{"compound": "La3MnGaS7", "space_group": "P63", "system": "(10-10) surface, ending in half a plane of Mn over S, from the bulk band edges", "method": "hybrid DFT (HSE06)", "VBM depth below vacuum [eV]": 5.39}
{"compound": "Ca7CuPt2O12", "space_group": "C2", "system": "(100)-oriented surface, half a layer of O termination above half a layer of O and 2 Ca, from the bulk band edges", "method": "DFT (r2SCAN)", "VBM depth below vacuum [eV]": 5.60}
{"compound": "Pb3O4", "space_group": "Pbam", "system": "(100) surface, ending in 2 O over 3 Pb, from the bulk band edges", "method": "DFT (r2SCAN)", "VBM depth below vacuum [eV]": 6.14}
{"compound": "CaTi2O4-type magnesium aluminate", "system": "(001)-oriented surface, O termination above Al, from the bulk band edges", "method": "DFT (r2SCAN)", "VBM depth below vacuum [eV]": 7.47}
{"compound": "MgZnSe2", "space_group": "Pmc21", "system": "(110) surface, ending in MgZnSe2 over MgZnSe2, from the bulk band edges", "method": "r2SCAN+rVV10", "VBM depth below vacuum [eV]": 6.27}
{"compound": "double perovskite Ba2CaTeO6", "system": "(111)-oriented surface, half a layer of Ca termination above Ba, from the bulk band edges", "method": "hybrid DFT (HSE06)", "VBM depth below vacuum [eV]": 4.18}
{"compound": "Ca5Ga2Sb6", "space_group": "Pbam", "system": "(100)-oriented surface, Ca (out of CaGa) termination above Ga (out of CaGa) and Sb, from the bulk band edges", "method": "hybrid DFT (HSE06)", "VBM depth below vacuum [eV]": 2.56}
{"compound": "fluorite-type lead fluoride", "system": "(331)-oriented surface, F termination above Pb, from the bulk band edges", "method": "hybrid DFT (HSE06)", "VBM depth below vacuum [eV]": 7.23}
{"compound": "CaLaAl3O7", "space_group": "P21", "system": "(100)-oriented surface, half a layer of La termination above Ca, from the bulk band edges", "method": "hybrid DFT (HSE06)", "VBM depth below vacuum [eV]": 4.17}
{"compound": "Ta2VF12", "space_group": "P-1", "system": "(001)-oriented surface, F termination above F, F and Ta, from the bulk band edges", "method": "hybrid DFT (HSE06)", "VBM depth below vacuum [eV]": 6.68}
{"compound": "Lu5Ru2O12", "space_group": "C2/m", "system": "(11-1) surface, ending in Lu over 2 O, from the bulk band edges", "method": "DFT (r2SCAN)", "VBM depth below vacuum [eV]": 4.90}
{"compound": "Cu2Ga2TeSe3", "space_group": "C2", "system": "(110)-oriented surface, Cu termination above Se, from the bulk band edges", "method": "hybrid DFT (HSE06)", "VBM depth below vacuum [eV]": 5.32}